## H interstitial in amorphous Ga-Zn-O (Ga:Zn = 5:1), q = +1, hydroxyl with O–Ga = 1.85 Å and O–Zn = 2.12 Å, next O at 1.83 Å from H
DFT (r2SCAN) results
remark: a learned potential made the glass; this method's wavenumbers just missed their lab check
O-H stretching mode frequency (harmonic): 3379 cm⁻¹
oxygen–hydrogen bond length: 0.982 Å
net Bader charge of H: 0.62 e

## interstitial H in amorphous In-Ga-Zn oxide (In:Ga:Zn = 5:1:6), charge +1, as a hydroxyl whose O is bonded to Zn at 2.03 Å, In at 2.25 Å, In at 2.33 Å, with the next O 2.41 Å from H
DFT (r2SCAN) results
remark: a learned potential made the glass; this method's wavenumbers just missed their lab check
O-H stretching mode frequency (harmonic): 3648 cm⁻¹
oxygen–hydrogen bond length: 0.971 Å
net Bader charge of H: 0.57 e

## H interstitial in 10:1:1 (In:Ga:Zn) amorphous In-Ga-Zn oxide, charge +1 (hydroxyl), O–In bond lengths 2.16, 2.29 and 2.46 Å, H to next O 2.58 Å
DFT (r2SCAN) results
remark: a learned potential made the glass; this method's wavenumbers just missed their lab check
O-H stretching mode frequency (harmonic): 3664 cm⁻¹
oxygen–hydrogen bond length: 0.972 Å
net Bader charge of H: 0.60 e

## interstitial H in amorphous In-Ga-Zn oxide (In:Ga:Zn = 1:1:4), charge -1, as a hydroxyl whose O is bonded to Zn at 1.98 Å, Zn at 2.01 Å, Zn at 2.15 Å, with the next O 1.6 Å from H
DFT (r2SCAN) results
remark: a learned potential made the glass; this method's wavenumbers just missed their lab check
O-H stretching mode frequency (harmonic): 2977 cm⁻¹
oxygen–hydrogen bond length: 1.002 Å
net Bader charge of H: 0.63 e

## H interstitial in amorphous In-Zn-O (In:Zn = 1:2), charge +1 (hydroxyl), O–Zn bond lengths 1.99, 2.00 and 2.15 Å, H to next O 1.75 Å
DFT (r2SCAN) results
remark: a learned potential made the glass; this method's wavenumbers just missed their lab check
O-H stretching mode frequency (harmonic): 3258 cm⁻¹
oxygen–hydrogen bond length: 0.987 Å
net Bader charge of H: 0.60 e

## H interstitial in 1:4:1 (In:Ga:Zn) amorphous In-Ga-Zn oxide, charge -1 (hydroxyl), O–In bond lengths 2.25, 2.32 and 2.42 Å, H to next O 1.8 Å
DFT (r2SCAN) results
remark: a learned potential made the glass; this method's wavenumbers just missed their lab check
O-H stretching mode frequency (harmonic): 3357 cm⁻¹
oxygen–hydrogen bond length: 0.984 Å
net Bader charge of H: 0.60 e

## hydrogen interstitial in a-InGaZnO$_4$, q = -1, hydroxyl with O–Zn = 2.04 Å and O–In = 2.10 Å, next O at 1.68 Å from H
DFT (r2SCAN) results
remark: a learned potential made the glass; this method's wavenumbers just missed their lab check
O-H stretching mode frequency (harmonic): 3139 cm⁻¹
oxygen–hydrogen bond length: 0.992 Å
net Bader charge of H: 0.62 e

## H interstitial in 2:3:1 (In:Ga:Zn) amorphous In-Ga-Zn oxide, charge +1, hydroxyl O bonded to Ga at 1.97 and 1.97 Å, next O at 2.18 Å from H
DFT (r2SCAN) results
remark: a learned potential made the glass; this method's wavenumbers just missed their lab check
O-H stretching mode frequency (harmonic): 3604 cm⁻¹
oxygen–hydrogen bond length: 0.974 Å
net Bader charge of H: 0.60 e

## H interstitial in amorphous In-Ga-O (In:Ga = 1:1), charge -1, hydroxyl O bonded to Ga at 1.91 and 1.99 Å, next O at 2.6 Å from H
DFT (r2SCAN) results
remark: a learned potential made the glass; this method's wavenumbers just missed their lab check
O-H stretching mode frequency (harmonic): 3196 cm⁻¹
oxygen–hydrogen bond length: 0.989 Å
net Bader charge of H: 0.52 e

## hydrogen interstitial in a-Ga$_2$O$_3$, charge -1, hydroxyl O bonded to Ga at 1.92 and 1.96 Å, next O at 1.86 Å from H
DFT (r2SCAN) results
remark: a learned potential made the glass; this method's wavenumbers just missed their lab check
O-H stretching mode frequency (harmonic): 3488 cm⁻¹
oxygen–hydrogen bond length: 0.978 Å
net Bader charge of H: 0.64 e

## H interstitial in amorphous In-Zn-O (In:Zn = 5:1), q = -1, hydroxyl with O–Zn = 2.01 Å and O–In = 2.12 Å, next O at 2.2 Å from H
DFT (r2SCAN) results
remark: a learned potential made the glass; this method's wavenumbers just missed their lab check
O-H stretching mode frequency (harmonic): 3625 cm⁻¹
oxygen–hydrogen bond length: 0.971 Å
net Bader charge of H: 0.57 e

## H interstitial in amorphous In-W-O (In:W = 14:1), charge +1 (hydroxyl), O–In bond lengths 2.24, 2.36 and 2.41 Å, H to next O 1.78 Å
DFT (r2SCAN) results
remark: a learned potential made the glass; this method's wavenumbers just missed their lab check
O-H stretching mode frequency (harmonic): 3469 cm⁻¹
oxygen–hydrogen bond length: 0.980 Å
net Bader charge of H: 0.61 e

## interstitial H in amorphous In-Ga-Zn oxide (In:Ga:Zn = 4:1:1), charge +1, as a hydroxyl whose O is bonded to In at 2.12 Å, In at 2.12 Å, In at 2.38 Å, with the next O 1.87 Å from H
DFT (r2SCAN) results
remark: a learned potential made the glass; this method's wavenumbers just missed their lab check
O-H stretching mode frequency (harmonic): 3490 cm⁻¹
oxygen–hydrogen bond length: 0.978 Å
net Bader charge of H: 0.58 e

## H interstitial in amorphous In-Ga-O (In:Ga = 1:2), charge +1, hydroxyl O bonded to Ga at 1.92 and 2.04 Å, next O at 1.97 Å from H
DFT (r2SCAN) results
remark: a learned potential made the glass; this method's wavenumbers just missed their lab check
O-H stretching mode frequency (harmonic): 3583 cm⁻¹
oxygen–hydrogen bond length: 0.973 Å
net Bader charge of H: 0.59 e

## H interstitial in 1:1:2 (In:Ga:Zn) amorphous In-Ga-Zn oxide, charge -1 (hydroxyl), O–Zn bond lengths 2.00, 2.05 and 2.05 Å, H to next O 1.81 Å
DFT (r2SCAN) results
remark: a learned potential made the glass; this method's wavenumbers just missed their lab check
O-H stretching mode frequency (harmonic): 3431 cm⁻¹
oxygen–hydrogen bond length: 0.980 Å
net Bader charge of H: 0.62 e

## H interstitial in 1:3:2 (In:Ga:Zn) amorphous In-Ga-Zn oxide, q = -1, O–H configuration, O bonds to Zn/Ga/In of 2.06/2.07/2.50 Å, second-shortest H–O distance 2.34 Å
DFT (r2SCAN) results
remark: a learned potential made the glass; this method's wavenumbers just missed their lab check
O-H stretching mode frequency (harmonic): 3658 cm⁻¹
oxygen–hydrogen bond length: 0.971 Å
net Bader charge of H: 0.56 e

## H interstitial in amorphous In-Zn-O (In:Zn = 2:1), q = -1, hydroxyl site: O coordinated by Zn (1.96 Å), In (2.30 Å), In (2.49 Å), next O 1.73 Å away from H
DFT (r2SCAN) results
remark: a learned potential made the glass; this method's wavenumbers just missed their lab check
O-H stretching mode frequency (harmonic): 3301 cm⁻¹
oxygen–hydrogen bond length: 0.984 Å
net Bader charge of H: 0.57 e

## H interstitial in 3:1:2 (In:Ga:Zn) amorphous In-Ga-Zn oxide, q = -1, hydroxyl site: O coordinated by Zn (2.05 Å), In (2.39 Å), In (2.64 Å), next O 1.9 Å away from H
DFT (r2SCAN) results
remark: a learned potential made the glass; this method's wavenumbers just missed their lab check
O-H stretching mode frequency (harmonic): 3478 cm⁻¹
oxygen–hydrogen bond length: 0.977 Å
net Bader charge of H: 0.55 e

## H interstitial in 1:2:1 (In:Ga:Zn) amorphous In-Ga-Zn oxide, q = +1, hydroxyl with O–Ga = 1.88 Å and O–In = 2.21 Å, next O at 1.65 Å from H
DFT (r2SCAN) results
remark: a learned potential made the glass; this method's wavenumbers just missed their lab check
O-H stretching mode frequency (harmonic): 3038 cm⁻¹
oxygen–hydrogen bond length: 1.000 Å
net Bader charge of H: 0.62 e

## H interstitial in amorphous In-Ga-O (In:Ga = 2:1), q = -1, hydroxyl with O–Ga = 1.90 Å and O–In = 2.20 Å, next O at 1.59 Å from H
DFT (r2SCAN) results
remark: a learned potential made the glass; this method's wavenumbers just missed their lab check
O-H stretching mode frequency (harmonic): 2937 cm⁻¹
oxygen–hydrogen bond length: 1.003 Å
net Bader charge of H: 0.62 e

## H interstitial in amorphous Ga-Zn-O (Ga:Zn = 1:5), charge -1 (hydroxyl), O–Zn bond lengths 2.00, 2.10 and 2.20 Å, H to next O 1.7 Å
DFT (r2SCAN) results
remark: a learned potential made the glass; this method's wavenumbers just missed their lab check
O-H stretching mode frequency (harmonic): 3200 cm⁻¹
oxygen–hydrogen bond length: 0.990 Å
net Bader charge of H: 0.60 e

## interstitial H in amorphous In2O3, charge +1, as a hydroxyl whose O is bonded to In at 2.28 Å, In at 2.32 Å, In at 2.33 Å, with the next O 2.0 Å from H
DFT (r2SCAN) results
remark: a learned potential made the glass; this method's wavenumbers just missed their lab check
O-H stretching mode frequency (harmonic): 3438 cm⁻¹
oxygen–hydrogen bond length: 0.982 Å
net Bader charge of H: 0.61 e

## H interstitial in amorphous Ga-Zn-O (Ga:Zn = 1:1), q = +1, hydroxyl with O–Ga = 1.83 Å and O–Zn = 1.97 Å, next O at 1.66 Å from H
DFT (r2SCAN) results
remark: a learned potential made the glass; this method's wavenumbers just missed their lab check
O-H stretching mode frequency (harmonic): 3058 cm⁻¹
oxygen–hydrogen bond length: 0.997 Å
net Bader charge of H: 0.64 e

## interstitial H in amorphous In-Ga-Zn oxide (In:Ga:Zn = 2:2:1), charge +1, as a hydroxyl whose O is bonded to In at 2.02 Å, In at 2.18 Å, with the next O 1.72 Å from H
DFT (r2SCAN) results
remark: a learned potential made the glass; this method's wavenumbers just missed their lab check
O-H stretching mode frequency (harmonic): 3134 cm⁻¹
oxygen–hydrogen bond length: 0.995 Å
net Bader charge of H: 0.63 e